Calculated properties

We ran r2SCAN+U on SnNbMoO6 (P4_2nm) and found that its energy of formation is -2.4 eV per atom.
When Rb2CdUTe4 (P2/m) is calculated with r2SCAN+rVV10, the energy of formation is -1.0 eV per atom.
When Ag2IrF6 (P42/mnm) is calculated with r²SCAN, the energy of formation is -1.5 eV per atom.
We ran r2SCAN+U on Na4Sc3CrO8 (R-3m) and found that its energy of formation is -2.9 eV per atom.
We ran r²SCAN on Y2Zr4Al3C3 (C2/c) and found that its energy of formation is -0.7 eV per atom.
We ran r²SCAN on NiGaAl (Pnma) and found that its energy of formation is -0.4 eV per atom.
We ran r2SCAN+rVV10 on Rb5Sb2Br2 (Cmce) and found that its energy of formation is -1.2 eV per atom.
We ran r²SCAN on Rb3YPu2O9 (P3m1) and found that its energy of formation is -2.7 eV per atom.